DFT results

Crystal, Symmetry, System, Functional, Remark, Result
barium scandium telluride (BaSc2Te4), Pnma, interstitial Sc, r2SCAN+rVV10 with HSE06 band edges, further charges may be stable, (+3/+2) defect level above the top of the valence band 0.32 eV; (+3/+2) defect level below the bottom of the conduction band 0.72 eV; (+2/+1) defect level above the top of the valence band 0.85 eV; (+2/+1) defect level below the bottom of the conduction band 0.19 eV
lutetium bismuth oxide (LuBiO3), Pnma, Sn substitutional on Bi, HSE06, -, (+1/−1) defect level above the top of the valence band 2.14 eV; (+1/−1) defect level below the bottom of the conduction band 1.82 eV
Na2CaZrSi2O7F2, P21/c, Li substitutional on Ca, HSE06, further charges may be stable, acceptor ionization energy (0/−1) 1.09 eV; (0/−1) defect level below the bottom of the conduction band 5.64 eV
ordered Hg0.5Zn0.5S, P-4m2, S vacancy, HSE06, further charges may be stable, (+2/0) defect level above the top of the valence band 0.84 eV; (+2/0) defect level below the bottom of the conduction band 0.70 eV
BiInTeS2, P21/m, S on Te's site, HSE06, further charges may be stable, (+2/0) defect level above the top of the valence band 0.46 eV; (+2/0) defect level below the bottom of the conduction band 1.15 eV
calcium aluminum oxide (Ca2Al2O5), Fmmm, "O vacancy, site 8f at 0.25 0.25 0.25", r2SCAN with HSE06 band edges, further charges may be stable, (+2/+1) defect level above the top of the valence band 2.94 eV; (+2/+1) defect level below the bottom of the conduction band 2.22 eV; (+1/0) defect level above the top of the valence band 3.77 eV; donor ionization energy (+1/0) 1.39 eV
HgCd2S3, Cc, interstitial H, DD-RSH-CAM, -, (+1/0) defect level above the top of the valence band 1.92 eV; donor ionization energy (+1/0) 0.01 eV
copper zinc aluminum sulfide (CuZn2AlS4), I-42m, Mg substitutional on Cu, r2SCAN with HSE06 band edges, further charges may be stable, (+1/−1) defect level above the top of the valence band 2.99 eV; (+1/−1) defect level below the bottom of the conduction band 0.09 eV